| Formula | Space group | Case | Theory | Calculated bandgap [eV] |
|---|---|---|---|---|
| LaScIn2N4 | C2/m | on the lattice of YScIn2N4 | hybrid DFT (HSE06) | 2.61 |
| Hf2Mo | #123 | on the lattice of Ta2Mo | mBEEF | 0.00 |
| CaSb2SnO6 | #146 | - | hybrid DFT (HSE06) | 4.35 |
| CaHe2TiF6 | Fm-3m | on the lattice of CaHe2ZrF6 | DFT (r2SCAN) | 5.18 |
| Mg2Hf3GeO10 | #8 | - | DFT (r2SCAN) | 4.13 |
| MgPbSn2Te4 | #10 | +4.5% biaxial strain in the (001) plane | hybrid DFT (HSE06) | 0.18 |
| BaCaOS | #186 | - | hybrid DFT (HSE06) | 4.48 |
| MgCd4S2Se3 | #44 | -1.5% biaxial strain in the (001) plane | r2SCAN0 | 2.89 |